Calculated properties

When In3BN4 in P-43m is calculated with HISS, the bulk modulus B0 is 199 GPa. We ran PBEsol on C40 WSi2 (+2% (10-10) biaxial strain) and found that its energy difference ΔE with respect to the unstrained lattice is 17.00 meV/atom and its ⟨σ∥⟩ (tension positive) is 9.893 GPa. When TiPdNiGa in F-43m is calculated with HSE12s, the DOS near EF (about ±0.2 eV) is 0.600 states/eV per atom and the mean Fermi speed is 4.092 10⁵ m/s. We ran PBEsol on Mg2CdZn2O5 in R-3m (-0.75% uniaxial strain along [1-100]) and found that its atomic volume is 10.2 Å3/atom.